1. gaseous OsF, name: osmium monofluoride: binary-encounter-Bethe (BEB) theory on Hartree-Fock orbitals with an ωB97M-V threshold (remark: not checked against measurements; its ionization threshold is unsure; Hartree-Fock's electronic state may differ from DFT's) total electron impact ionisation cross-section at 70 eV 6.28 Å², total electron impact ionisation cross-section at 100 eV 6.23 Å², total electron impact ionisation cross-section at 200 eV 5.20 Å², total electron impact ionisation cross-section at 500 eV 3.22 Å², total electron impact ionisation cross-section at 1000 eV 2.00 Å²
2. gas-phase dissociative ionization e⁻ + LaCl2(NMe2) → LaCl2 + NMe2⁺ + 2 e⁻: B2GP-PLYP-D3(BJ)//ωB97X-D3(BJ) (remark: not checked against measurements; a ground state's spin is unsure; the ion is taken intact, though it has a lower isomer) thermodynamic threshold (T = 0 K) 12.53 eV
3. reduced-density amorphous InGaZnO4 (ρ = 5.24 g cm⁻³), Zn atom (bonded to 4 O at 1.93 to 2.10 Å), undefected host, quenched structure no. 7: LAK on r2SCAN geometries (remark: such values missed their lab check; a learned potential made the glass) ⁶⁷Zn NQCC (C_Q) 21.0 MHz
4. dissociative electron ionisation of an isolated VOF2 molecule giving neutral VOF, F⁺ and 2 outgoing electrons: ωB97M-V//ωB97X-D3(BJ) (remark: not checked against measurements) thermodynamic threshold (T = 0 K) 22.88 eV
5. monoclinic HfO2 [P21/c], interstitial Ru: r2SCAN meta-GGA closest ruthenium–oxygen distance, charge state +5 1.86 Å, closest ruthenium–oxygen distance, charge state +4 1.91 Å, closest ruthenium–oxygen distance, charge state +3 1.99 Å, closest ruthenium–oxygen distance, charge state +2 2.04 Å, closest ruthenium–oxygen distance, charge state +1 2.07 Å, closest ruthenium–oxygen distance, charge state 0 2.08 Å
6. single interstitial Cu atom in a-Zn2SiO4, Fermi level at the middle of the band gap: DD-PBE0 on r2SCAN geometries (remark: not checked against measurements; a learned potential made the glass) minimum-energy charge state q 2 e
7. reaction cyclo[CH(SiCl)CHCHCHCH]* → cyclo[CH(Si)CHCHCHCH]* + Cl* on Si/Ti-terminated C54-TiSi2(131) (axes a < b < c): harmonic transition-state theory on optB88-vdW//rev-vdW-DF2 (remark: the same calculation in rev-vdW-DF2 missed its lab check on barriers; the barrier may be too low, as DFT didn't follow the whole path) log₁₀ of the forward rate constant k_f (s⁻¹) at 200 °C 8.7, log₁₀ of the forward rate constant k_f (s⁻¹) at 300 °C 9.4, log₁₀ of the forward rate constant k_f (s⁻¹) at 400 °C 9.9, lg(k_rev/s⁻¹) at 300 °C, site-normalised, unit coverages -0.6
8. single CH4 molecule on pristine unsupported hexagonal BL SiO2, translocation transition state: r2SCAN+rVV10 13th highest harmonic wavenumber of the guest species (membrane atoms fixed) 255 cm⁻¹, 14th highest harmonic wavenumber of the guest species (membrane atoms fixed) 133 cm⁻¹, ν_imag along the path (sheet atoms frozen) 216 cm⁻¹
9. polar o-phase HfO2 with Ce replacing 12.5% of the cations plane by plane, in adjacent cation planes normal to its b axis, zero stress, Hf28Ce4O64 supercell, single domain, axis 1 ∥ long axis, axis 3 ∥ P (fluorite reference): DFT (PBEsol) (remark: not checked against measurements) piezoelectric strain constant d33 -3.4 pm/V, piezoelectric strain constant d31 -2.0 pm/V, piezoelectric strain constant d32 -1.2 pm/V, piezoelectric strain constant d15 -1.8 pm/V, piezoelectric strain constant d24 8.8 pm/V, d33,f (clamped film, along c) -4.51 pm/V
10. S substituting for Ni at the coincidence interface of Pnma NiSi(010) with Ta-terminated WC-type TaN(0001), solute coverage 1 atom per 1.42 nm², 5:19 coincidence cell, 7.4° rotation, TaN strained 3.5% and -3%: DFT (PBEsol) (remark: the same calculation in r2SCAN missed its lab check; an idealized interface, with no sites tried inside the TaN; the conductor would break within itself first) effect of solute on work of separation, per solute atom, Rice-Wang (positive = cohesion-enhancing, negative = embrittling), TaN-side fracture surface carrying the solute -3.39 eV
11. Ir(111) with a quarter monolayer of O adsorbed at fcc hollows in a (2×2) pattern, Al atom (in CH3Al; bonded to C, and to O and 2 Ir of the surface) of reacted AlHMe2 (split into CH3Al (on Ir and O), H (on Ir) and CH3 (on O)), θ = 0.98 nm⁻²: RPBE ΔSCF on r2SCAN+rVV10 geometries (remark: its lab check passed, but had no case like this; its calibration, in a metal, may not carry over; other products may be lower) Al 2p3/2 binding energy (referenced to the Fermi level, calibrated to one measured line) 72.66 eV
12. one Al atom on free-standing pristine monolayer 1H-WSe2, at 6% biaxial tension: rev-vdW-DF2 on r2SCAN+rVV10 geometries (remark: the same calculation in r2SCAN+rVV10 missed its lab check) adsorption energy at the most stable site, relative to the isolated atom (positive = bound) 2.15 eV, energy at the top of the pass-through barrier, relative to the atom far from the sheet -0.35 eV
13. gaseous PH2Ph, name: phenylphosphine: ωB97M-V//ωB97X-D3(BJ) (remark: not checked against measurements) vertical IE 9.22 eV, adiabatic ionization energy (AIE) 8.33 eV
14. amorphous In-Ga oxide (In:Ga = 3:1), In atom (bonded to 6 O at 2.13 to 2.36 Å), defect-free, quenched sample 2: r2SCAN with semicore states (remark: such values missed their lab check, which had only other elements; a learned potential made the glass) ¹¹⁵In nuclear quadrupole coupling constant (C_Q) 199 MHz
15. the aqueous cleavage of the Si-N bond of Si(NHSiH3)2F-NHSiH3 (a cluster model of silicon nitride) by water (helped by H3PO4), 3 further explicit waters, etchant at 1 mol/L, associative path: ωB97M-V/SMD//B3LYP-D4 (remark: this method missed its lab check; the vibrations don't confirm a saddle) Gibbs free energy of the first transition state (Si-O bond formation) relative to the separated reactants at 25 °C 42.1 kJ mol⁻¹
16. tantalum [#229], freestanding [100]-oriented nanowire, 0.65 nm in diameter,, periodic cell containing 6 atoms: PBEsol + non-self-consistent spin-orbit coupling on rescaled r2SCAN geometries g(E_F), electronic density of states per atom at the Fermi level 1.51 states/(eV atom)
17. bare Mo(110), surface Mo atom (bonded to 10 Mo, and to O of the adsorbate; 0.1 Å above the adsorbate-free surface's top heavy atom) beside intact adsorbed NO, coverage 0.89 per nm²: RPBE ΔSCF on r2SCAN+rVV10 geometries Mo 3d5/2 binding energy (referenced to the Fermi level, calibrated to one measured line) 227.80 eV, Mo 3d5/2 chemical shift referenced to the substrate's own Mo 3d5/2 line -0.09 eV
18. gaseous MoCp(CO)(NO), name: carbonyl(cyclopentadienyl)(nitrosyl)molybdenum: ωB97M-V//ωB97X-D3(BJ) triplet energy relative to the singlet (without ZPE) 0.20 eV
19. gas-phase reaction Al(N(CH3)2)3 → Al(CH3NCH2)(N(CH3)2)2 + H: RPBE//PBE0-D3(BJ) (remark: not checked against measurements) molar reaction enthalpy at 298 K 346.9 kJ mol⁻¹
20. single interstitial La atom in a-Al2O3, charge +3 e, most stable site in each amorphous cell, cell-averaged: r2SCAN meta-GGA (remark: this method missed its lab check; a learned potential made the glass) nearest-neighbour distance from La 2.30 Å
21. a-Si2N2O surface with 1.7 NH2 nm⁻², 3.4 OH nm⁻² and 3.4 NH nm⁻², reaction N-H* + PH2(tBu) → N-PH(tBu)* + H2 (PH2(tBu) = (tert-butyl)phosphine), A = 1.18 nm² per cell: r2SCAN+rVV10 (remark: this method missed its lab check on barriers; its edge-sharing tetrahedra may be unusually reactive; one patch of a glass that a learned potential made; the slab has a lower form) reaction barrier from the adsorbed state 2.36 eV, TS energy relative to separated reactants 1.83 eV
22. an O vacancy near the interface of monoclinic ZrO2(001) on amorphous SiO2, 0.7 Å into the monoclinic ZrO2 from interface 1, total charge +1, reaction: H in the O vacancy → the vacancy + H on a nearby anion: r2SCAN + harmonic transition-state theory (remark: one path at one site in one model; a doubtful saddle; no saddle lies above both ends; only H's modes are counted; no tunnelling; not checked against measurements) forward kinetic isotope effect, k_H/k_D, at 125 °C 0.8, forward kinetic isotope effect, k_H/k_D, at 400 °C 0.9
23. gas-phase dissociative ionization e⁻ + InMe(OtBu) → InMe⁺ + OtBu + 2 e⁻: ωB97M-V//ωB97X-D3(BJ) (remark: not checked against measurements) thermodynamic threshold (T = 0 K) 9.33 eV
24. gas-phase reaction Al(CH3)ClI → AlI + CH3Cl: transition-state theory on ωB97M(2)//PBE0-D3(BJ) with Lindemann falloff (remark: the same calculation in ωB97M-V missed its lab check on main-group rates; the program warned about an electronic state) log10 k (s⁻¹) at 300 °C in 100 Pa N2 -26.3